(110) YK2O6I surface [#225], t_film = 11.6 Å
functional: HSE06
calculated direct band gap: 3.475 eV